| compound | case | method | remark | change in adsorption energy from the clean surface (positive if weaker) [eV] |
|---|---|---|---|---|
| N2H4 adsorbed on Mo(321) precovered with 1.2 C6H6 per nm² | 1.67 nm² cell | RPBE//rev-vdW-DF2 | the same calculation in rev-vdW-DF2 missed its lab check on clean surfaces; the clean surface's cell may differ in width | 0.18 |
| CH3 adsorbed on Si-terminated CoSi2(111) precovered with 1.3 iPr-amd per nm² | 1.49 nm² cell, iPr-amd: N,N'-diisopropylacetamidinate | RPBE//rev-vdW-DF2 | the same calculation in rev-vdW-DF2 missed its lab check on clean surfaces; the clean surface's cell may differ in width | 0.24 |
| RuH2(PF3)4 on the (0001) surface of ruthenium precovered with 10.1 hydrogen atoms per nm² | simulation cell of 1.59 nm² in the surface plane | rev-vdW-DF2 | this method missed its lab check on clean surfaces; an adsorbed state may be short-lived; it may split as it lands; the search may have missed a lower arrangement of the layer; it binds differently on the clean surface | 0.10 |
| OOH on the (111) surface of rhodium precovered with 9.9 CO species per nm² | simulation cell of 1.01 nm² in the surface plane | r²SCAN+rVV10//rev-vdW-DF2 | the same calculation in rev-vdW-DF2 missed its lab check on clean surfaces; an adsorbed state may be short-lived; a bond is so stretched that an adsorbate may be little more than its pieces; includes a transfer of charge that depends on the cell, and is probably overstated; the slab's lower magnetic state isn't used | 0.21 |
| HCOO adsorbed on Ir(111) precovered with 1.2 (EtCp) per nm² | 1.61 nm² cell | r²SCAN+rVV10//rev-vdW-DF2 | the same calculation in rev-vdW-DF2 missed its lab check on clean surfaces; the clean surface's cell may differ in width | -0.07 |
| SiHI2 on EtCp-precovered (1.9 nm⁻²) Co/Si-terminated CoSi(100) | simulation cell of 1.56 nm² in the surface plane | RPBE//rev-vdW-DF2 | the same calculation in rev-vdW-DF2 missed its lab check on clean surfaces; the clean surface's cell may differ in width | 0.47 |
| HI on the Si-terminated tetragonal MoSi2(112) surface at an initial I coverage of 6.5 atoms/nm² | simulation cell of 1.24 nm² in the surface plane | optB88-vdW//rev-vdW-DF2 | the same calculation in rev-vdW-DF2 missed its lab check on clean surfaces; the surface itself rearranges; an adsorbed state may be short-lived; the layer has a lower arrangement that the search missed | 0.03 |
| SiH3Cl* on Si-precovered Ni-terminated δ-Ni2Si(100) (cell axes ordered b < a < c, 13.4 Si per nm²) | simulation cell of 1.05 nm² in the surface plane | r²SCAN+rVV10//rev-vdW-DF2 | the same calculation in rev-vdW-DF2 missed its lab check on clean surfaces; it may split as it lands; it binds differently on the clean surface | 1.73 |
| MoCl5 on Si-terminated Mo3Si(110) with a preadsorbed N(CH3)2 density of 3.0 × 10¹⁴ cm⁻² | simulation cell of 1.35 nm² in the surface plane | optB88-vdW//rev-vdW-DF2 | the same calculation in rev-vdW-DF2 missed its lab check on clean surfaces; the layer rearranges into a higher form than its reference, and a lower one may exist; it may split as it lands | 0.46 |
| SiCl4 adsorbed on Si-terminated PtSi(011) (axes b < a < c) with 10.1 Pt per nm² adsorbed beforehand | simulation cell of 1.58 nm² in the surface plane | r²SCAN+rVV10//rev-vdW-DF2 | the same calculation in rev-vdW-DF2 missed its lab check on clean surfaces; it binds differently on the clean surface | -0.37 |
| Al(CH3CH(CH2)CH3)3 adsorbed on Al/Sc-terminated Al3Sc(111) precovered with 6.9 Cl per nm² | simulation cell of 2.03 nm² in the surface plane | r²SCAN+rVV10//rev-vdW-DF2 | the same calculation in rev-vdW-DF2 missed its lab check on clean surfaces; it binds differently on the clean surface | 0.71 |
| Si2H6 adsorbed on Si-terminated MnP-type RhSi(011) (axes b < a < c) precovered with 4.4 CH2CHCH2 per nm² | 1.58 nm² cell | r²SCAN+rVV10//rev-vdW-DF2 | the same calculation in rev-vdW-DF2 missed its lab check on clean surfaces; an adsorbed state may be short-lived; it binds differently on the clean surface | 0.68 |
| Cu(P(CH3)3)(acac) adsorbed on Al-terminated θ-CuAl2(001) precovered with 15.9 Al per nm² | 1.83 nm² cell, acac: acetylacetonate | optB88-vdW//rev-vdW-DF2 | the same calculation in rev-vdW-DF2 missed its lab check on clean surfaces; an adsorbed state may be short-lived; a bond is so stretched that an adsorbate may be little more than its pieces; the clean surface was searched harder than the layer; it binds differently on the clean surface | 1.01 |
| TiCl4 adsorbate on Al-terminated Al3Ti(110) bearing 17.1 H atoms nm⁻² | simulation cell of 1.4 nm² in the surface plane | RPBE//rev-vdW-DF2 | the same calculation in rev-vdW-DF2 missed its lab check on clean surfaces; an adsorbed state may be short-lived; the search may have missed a lower arrangement of the layer; it binds differently on the clean surface | 0.97 |
| Ni(dmap) adsorbed on Ni/Si-terminated NiSi(111) precovered with 13.0 Si per nm² | 1.54 nm² cell, dmap: 1-dimethylamino-2-propoxide | RPBE//rev-vdW-DF2 | the same calculation in rev-vdW-DF2 missed its lab check on clean surfaces; the surface itself rearranges; the search may have missed a lower arrangement of the layer; the clean surface's cell may differ in width | -0.02 |
| Ru/Si-terminated CsCl-type RuSi(110) precovered with 12.3 F per nm², with SiH2I2 adsorbed | simulation cell of 0.97 nm² in the surface plane | rev-vdW-DF2 | this method missed its lab check on clean surfaces; the surface itself rearranges; the layer rearranges into a lower form than its reference; an adsorbed state may be short-lived; it may split as it lands; the layer has a lower arrangement that the search missed; may include a further rebuilding of the surface; it binds differently on the clean surface | 1.24 |
| SiH3SiH2SiH2 adsorbate on Si-terminated TaSi2(10-12) bearing 9.2 Cl atoms nm⁻² | simulation cell of 1.53 nm² in the surface plane | r²SCAN+rVV10//rev-vdW-DF2 | the same calculation in rev-vdW-DF2 missed its lab check on clean surfaces; the surface itself rearranges; the layer rearranges into a higher form than its reference, and a lower one may exist; an adsorbed state may be short-lived; the layer has a lower arrangement that the search missed; may include a further rebuilding of the surface; the layer is metastable | 2.39 |
| HCl adsorbate on Si-terminated NiSi2(111) bearing 15.6 Ni atoms nm⁻² | simulation cell of 1.15 nm² in the surface plane | r²SCAN+rVV10//rev-vdW-DF2 | the same calculation in rev-vdW-DF2 missed its lab check on clean surfaces; it binds differently on the clean surface | -0.32 |
| Ti(N(CH3)2)3Cp adsorbed on Si-terminated C54-TiSi2(111) precovered with 4.4 I per nm² | simulation cell of 1.82 nm² in the surface plane | optB88-vdW//rev-vdW-DF2 | the same calculation in rev-vdW-DF2 missed its lab check on clean surfaces; it binds differently on the clean surface | 0.56 |
| Ni(CO)4 adsorbed on Al/Ni-terminated NiAl(110) precovered with 12.8 Al per nm² | 0.94 nm² cell | RPBE//rev-vdW-DF2 | the same calculation in rev-vdW-DF2 missed its lab check on clean surfaces; the surface itself rearranges; an adsorbed state may be short-lived; the clean surface was searched harder than the layer | 1.01 |